Computed values

Task: estimate the HSE result for a Si DB backed by three Si atoms near the Si(001)/SiO₂ interface (0.7 Å into the Si from interface 2, total charge +1, reaction: Si-H + H in a bond of the channel → bare Si + H2) (remark: one path at one site in one model; an end point may not be fully relaxed; this method missed its lab check).
Answer: reverse energy barrier 0.32 eV

Task: estimate the TASK on r2SCAN geometries result for InGaZnO4 (R3m) with Ti on 25% of the Ga sites (3.1×10²¹ cm⁻³) (crystal with Ga and Zn in separate layers, periodic array of neutral dopants, at the undoped r2SCAN lattice, no spin-orbit coupling) (remark: not checked against measurements; dopant states pin the Fermi level, so the carrier count is an estimate).
Answer: EV(doped) − EV(undoped) with the host cores aligned -0.099 eV, spectral weight retained by the valence band edge 97 %, titanium character of the valence band edge 0.9 %, difference in valence band edge energy between spin channels (minority minus majority) 0.007 eV, doping-induced conduction band edge shift (aligned at the host cores) 0.163 eV and conduction-band-edge spectral weight after doping 94 %

Task: estimate the r2SCAN+rVV10//rev-vdW-DF2 result for the loss of one H atom from adsorbed C₂H₅ to the Ni(111) surface, leaving CH₃CH* and H* (remark: the same calculation in rev-vdW-DF2 missed its lab check).
Answer: forward activation barrier from the adsorbed reactant 0.50 eV

Q: What does PBEsol on HSE06 geometries give for the model's 20 O atoms bonded to four Hf in the amorphous HfO2 in a stack of amorphous HfO2 on amorphous In2O3 (remark: atoms' shifts narrowly missed their lab check; one small model of the interface; includes this model's interface dipole)?
A: The mean initial-state O 1s BE shift vs. the mean line inside the a-In₂O₃ is -0.18 eV, the minimum O 1s binding energy shift without final-state screening, measured from the average line inside the amorphous In₂O₃ is -0.59 eV and the O 1s ΔBE_max (initial state, vs. a-In₂O₃ interior mean) is 0.24 eV.

Task: estimate the r2SCAN + Landauer transport result for the Σ3 (551̄)/(117)[11̄0] asymmetric tilt grain boundary in fcc Cu (remark: this method missed its lab check).
Answer: specific resistance 0.105 fΩ m², mean reflection coefficient for electrons arriving from the (551̄) grain 12.4 %, mean reflection coefficient for electrons arriving from the (117) grain 9.11 % and Landauer conductance per unit area 1.022 ×10¹⁵ S/m²

Q: What does r2SCAN with HSE06 band edges give for an Au atom occupying a Zr lattice site (AuZr) in HZO [P2₁] (chemically ordered alloy)?
A: The maximum stable charge state, q_max is 1 e and the minimum stable charge state is -3 e.

Q: What does rev-vdW-DF2//r2SCAN+rVV10 give for the reaction O-Hf(C5H5)(NMe2)2* + NH3 → O-Hf(NH2)(NMe2)2* + CpH (co-reactant's ligand exchange; following O-H* + HfCp(NMe2)3 → O-Hf(C5H5)(NMe2)2* + HNMe2; the grafted Hf is bonded to one O of the surface) on α-cristobalite SiO₂(101) surface with a single-silanol density of 4.9 nm⁻² (in-plane supercell area 1.63 nm²) (remark: r2SCAN+rVV10 missed its lab check on barriers; a barrierless path may exist; a higher saddle may lie on the way)?
A: The activation energy from the adsorbed state is 1.48 eV, the ΔETS with reactants at infinite separation as reference is 0.78 eV, the reverse reaction barrier relative to the adsorbed product state is 0.40 eV and the energetic span of the reaction path, desorption included (largest rise from any state to a later one) is 1.56 eV.

Q: What does r²SCAN give for a Ga atom (bonded to 4 O; 3.52 Å from the defect) at interstitial H (charge +1; as a hydroxyl; nearest metals In at 2.6 Å, Ga at 2.8 Å, In at 2.8 Å, Ga at 3.0 Å and Ga at 3.0 Å) in In-Ga-O in the amorphous phase (In:Ga at. ratio 1:1) (remark: such values missed their lab check; a learned potential made the glass)?
A: The ⁷¹Ga QCC (C_Q) is 18.2 MHz and the EFG tensor asymmetry is 0.52.

Q: What does rev-vdW-DF2 give for the reaction CH2CNCH2* → CH2CN* + CH2* on Si-terminated NiSi2(111)?
A: The N-C bond length in the transition state (breaking bond) is 2.03 Å, the TS imaginary mode frequency with a frozen slab (absolute value) is 380 cm^-1, the Q_ads^TS (Bader, net) is -1.06 e and the change in forward activation energy on including zero-point energy is -0.09 eV.

Task: estimate the r2SCAN+rVV10 result for SiH₄/β-Si₃N₄(0001) with 6.0 OH and 6.0 NH per nm² (molecular adsorption, coverage 0.67 nm⁻²) (remark: the surface is metastable, as it has a lower form).
Answer: surface distortion energy 0.01 eV, adsorbate preparation energy 0.00 eV, interaction energy of the strained adsorbate and surface in the distortion/interaction analysis -0.29 eV, Ec^nl contribution to E_ads -0.17 eV, change in vibrational zero-point energy (ZPE) due to adsorption 0.05 eV and highest harmonic wavenumber of the adsorbate 2248 cm^-1

Q: What does LAK on r2SCAN geometries give for an O atom (bonded to 1 In, 1 Ga and 2 Zn; 3.22 Å from the defect) at interstitial H (charge +1; as a hydroxyl; nearest metals Zn at 2.4 Å, Zn at 2.5 Å, Zn at 2.6 Å, Ga at 2.6 Å and In at 2.6 Å) in a-InGaZnO₄ obtained at a quenching rate of 270 K ps⁻¹ (remark: such values missed their lab check; a learned potential made the glass)?
A: The ¹⁷O quadrupolar coupling constant C_Q is 2.64 MHz.

Task: estimate the B3LYP-D4/C-PCM result for the third intermediate in the aqueous cleavage of the Si-N bond of Si(NH2)3-NHSi(OH)3 (a cluster model of silicon nitride) by HF (3 further explicit waters, etchant at 1 mol/L, associative path; at this point: adduct).
Answer: Si-N bond distance (bond to the leaving group) 2.130 Å, Si–F bond distance (new bond) 1.706 Å and bond angle between the newly attached and departing groups 178 degrees

Task: estimate the a collision-limit estimate on r2SCAN-D4//PBE0-D3(BJ) result for the gas-phase reaction SiH3(OSiH3) → SiH2(OSiH3) + H (remark: not checked against measurements).
Answer: maximum possible log10 k∞ at 200 °C, k∞ in s⁻¹ -23.4, maximum possible log10 k∞ at 300 °C, k∞ in s⁻¹ -16.3 and maximum possible log10 k∞ at 400 °C, k∞ in s⁻¹ -11.2

Task: estimate the HSE result for a P interstitial (Pᵢ) in cubic indium(III) phosphide [F4̄3m] (charge +2, spin 1/2, about C3v symmetry, nucleus: P with 1 P at 2.34 Å and 4 In at 2.63 to 2.75 Å, 2.34 Å from the atom with the most spin, mean of 3 alike) (remark: this charge is never the stable one).
Answer: net unpaired spin inside the atomic Voronoi polyhedron 0.081 electrons, site-projected net spin of s character (PAW sphere) 0.003 electrons, p contribution to the site's PAW-sphere spin magnetisation 0.035 electrons and d contribution to the site's PAW-sphere spin magnetisation 0.003 electrons

Q: What does RPBE//rev-vdW-DF2 give for the OH adlayer on the Si-terminated NbSi₂(101̄2) surface (slab cell with a surface area of 1.53 nm²) (remark: not checked against measurements; the surface itself rearranges; at best metastable in rev-vdW-DF2; lies above a mixture of thinner and denser layers in rev-vdW-DF2; may be far too high, as forms that rebuild the surface were set aside)?
A: The average formation energy per adsorbate at a coverage of 15.6 nm⁻², relative to gas-phase H₂O and H₂ is -0.45 eV.

Task: estimate the ωB97M-V//ωB97X-D3(BJ) result for the unimolecular decomposition of the free WHCl₃ cation to Cl + WHCl₂⁺ (remark: not checked against measurements).
Answer: dissociation energy (T = 0 K) 4.12 eV

Q: What does PBEsol on r2SCAN+rVV10 geometries give for a shorted capacitor of polar (Pca21) Hf0.5Zr0.5O2 (111) between Ru(0001) electrodes (6 cation planes thick, ordered alloy, hcp Ru strained to fit the film, abrupt single-domain model, polarization counted from cubic fluorite, with Al in place of all the outermost cations and 1/2 O removed for each outermost cation at its top interface, at the bottom electrode) (remark: the same calculation in r2SCAN+rVV10 missed its lab check; includes any change in the interface's bonding)?
A: The ΔΦB for electrons (P away from electrode − P toward electrode) is -0.16 eV.

Q: What does transition-state theory on ωB97M-V//r2SCAN+rVV10 give for the reaction [C6H6N]* + Mo(MeCp)(CO)2(NO) → [C6H6N]Mo(MeCp)(CO)(NO)* + CO (Mo(MeCp)(CO)2(NO) = dicarbonyl(methylcyclopentadienyl)(nitrosyl)molybdenum) at a full inhibitor layer of aniline (bound by aniline + OH* → C6H6N* + H2O; 4.5 per nm²), less one molecule per cell, on amorphous Al₂O₃ film surface with an areal OH density of 7.2/nm² (lateral cell area 1.11 nm², under 10 Pa of gas) (remark: not checked against measurements; an unconfirmed saddle; one patch of a glass that a learned potential made; the slab has a lower form; with estimated vibrations)?
A: The log₁₀ of the net reaction rate per surface site (s⁻¹) at 150 °C, side reactions ignored is -16.4, the log₁₀ of the net reaction rate per surface site (s⁻¹) at 250 °C, side reactions ignored is -13.8 and the log₁₀ of the net reaction rate per surface site (s⁻¹) at 350 °C, side reactions ignored is -12.0.

Q: What does r²SCAN give for H interstitial in amorphous In-Zn-O (In:Zn = 1:3) (n = 28 electron-trap sites, EF = E_CBM) (remark: a learned potential made the glass)?
A: The fraction of sites for which q = +1 is the stable charge state is 100 %.

Task: estimate the GGA-PBEsol result for an uncharged 180° domain wall in an NbOI2-type monolayer of NbOI2 (at +2% strain along the metal-oxygen chain axis with the other axis held, started between two pairs of chains, two walls per 4 cells) (remark: not checked against measurements; the wall may be at a saddle, and functionals differ widely).
Answer: DW energy EDW (negative if the striped state is preferred) 0.09 meV/Å, wall width (from the steepest gradient between rows) 4.4 Å and max. polar off-centering between DWs divided by the monodomain value 1

Q: What does scalar-relativistic MP2 give for a two-atom system of uncharged H and La in free space (lowest potential curve found, separated-atom asymptote set to zero) (remark: not checked against measurements)?
A: The pair potential V(r) at r = 0.05 Å is 10549.6 eV, the pair potential V(r) at r = 0.07 Å is 6580.2 eV, the pair potential V(r) at r = 0.15 Å is 1948.3 eV, the pair potential V(r) at r = 0.2 Å is 1166.0 eV, the pair potential V(r) at r = 0.25 Å is 748.1 eV and the pair potential V(r) at r = 0.3 Å is 501.2 eV.

Q: What does r2SCAN + Landauer transport give for S substituting for Ru at the Σ3 (112)[1-10] symmetric tilt grain boundary in CsCl-type RuAl (4.59 solute atoms per nm²) (remark: this method missed its lab check on pure metals' clean boundaries; the solute changed the boundary's structure; may not be converged)?
A: The additional specific resistance due to the solute is 1.43 fΩ m², the specific resistance is 2.08 fΩ m², the average probability of electron reflection is 74.0 % and the Landauer conductance per unit area is 0.3551 ×10¹⁵ S/m².

Q: What does r2SCAN+rVV10 give for the reaction N-H* + Si2Cl6 → N-Si(SiCl3)Cl2* + HCl (first ligand exchange; SiCl3 = trichlorosilyl) on Si(100)-(2×1) with one Si–NH₂ and one Si–H on every dimer (same-side NH₂ ordering along the row) (A_cell = 1.18 nm²)?
A: The saddle-point distance R(Si···N) of the bond formed in the reaction is 1.80 Å, the TS bond length of the scissile N-H bond is 1.32 Å, the TS bond length of the scissile Si-Cl bond is 2.34 Å and the lower limit of the transition-state imaginary vibrational frequency is 1167 cm^-1.

Q: What does RPBE ΔSCF on r2SCAN+rVV10 geometries give for a C atom (bonded to 2 H, C and Si) of gaseous trichloro(propyl)silane (Si(nPr)Cl3) (isolated molecule)?
A: The C 1s binding energy (referenced to the vacuum level, calibrated to one measured line) is 290.56 eV and the XPS chemical shift of C 1s vs. C bonded to 4 H in CH₄(g) is -0.28 eV.

Q: What does r²SCAN give for nitrogen-doped Si₃Ge (P-4m2) containing 7.5×10²⁰ cm⁻³ of substitutional N_Si (2.08% of that sublattice) (ordered alloy, periodic array of neutral dopants, site beside 4 Si, at the undoped r2SCAN lattice, site symmetry m, no spin-orbit coupling) (remark: not checked against measurements)?
A: The energy of the conduction valley at 0.33 of the way from Γ to Z relative to the band edge (undoped host) is 0.189 eV.

Task: estimate the scalar-relativistic r2SCAN result for a two-atom system of uncharged Cd and W in free space (lowest-lying electronic state obtained).
Answer: ε_HOMO(R = 2.6 Å) -4.27 eV

Task: estimate the HSE result for interstitial carbon near the 4H-SiC(11̄00)/SiO₂ interface (5.7 Å into the amorphous SiO2 from interface 1, bonded to 1 O + 1 Si at charge +2, bonded to 1 O + 2 Si at charge -2, Fermi level at the VBM of 4H-SiC, against graphite) (remark: one site in one model; includes a wider rearrangement of the stack; the defect moves or rebonds away from this site; not checked against measurements).
Answer: E_f (q = -2) 12.01 eV

Task: estimate the HSE result for interstitial As in 1T-HfS2 [P-3m1] (remark: a lower state may be missing; this method missed its lab check).
Answer: (-/+) level relative to the valence band maximum 1.53 eV and (-/+) level's depth below the conduction band minimum 0.30 eV

Q: What does HSE give for interstitial Te inside the layer of free-standing monolayer GaTe (remark: the same atoms are lower as another defect; such values missed their lab check)?
A: The (0/+) level relative to the valence band maximum is -0.05 eV, the (0/+) level's depth below the conduction band minimum is 2.22 eV, the Fermi-level position of the +1/0 charge-state transition, with the vacuum level as zero is -5.78 eV, the (2-/0) level relative to the valence band maximum is 2.25 eV, the (2-/0) level's depth below the conduction band minimum is -0.08 eV and the Fermi-level position of the 0/-2 charge-state transition, with the vacuum level as zero is -3.48 eV.

Task: estimate the harmonic transition-state theory on RPBE//rev-vdW-DF2 result for the surface reaction CHCHCHCHCHCH(ads) + O(ads) → CHCHCHCHCHC(ads) + OH(ads) on Rh(111).
Answer: log10 of the forward rate constant in s⁻¹ at 200 °C, per site at unit coverages -0.9, log10 of the forward rate constant in s⁻¹ at 300 °C, per site at unit coverages 1.6, log10 of the forward rate constant in s⁻¹ at 400 °C, per site at unit coverages 3.4 and log₁₀(k_−1/s⁻¹), reverse step, per site with θ = 1 for each reacting adsorbate, T = 300 °C 2.5

Q: What does r2SCAN+rVV10 give for tetragonal (P42/nmc) HfO2 with Si on 6.25% of the cation sites (clamped to the polar phase's (111) plane at +1% biaxial strain, in its own lowest orientation, one quasi-random Hf30Si2O64 cell) (remark: the tetragonal cell is distorted, and is tetragonal only on average)?
A: The density is 10.113 g/cm^3 and the effective frequency of the polar phonons is 234 cm^-1.

Q: What does r2SCAN ΔSCF on r2SCAN+rVV10 geometries give for an F atom (in F2N; bonded to N; one of 2 alike) of reacted NF3 (split into F2N (on Ge) and F (on Ge)) on bare Ge(100), with buckled dimers (p(2×2)) (coverage 0.78 per nm²) (remark: other products may be lower; less sure, as electrons probably drifted into a level that the hole pulls down)?
A: The F 1s BE (vs. E_vac of the adsorbate-free surface, one-point calibration to experiment) is 690.33 eV.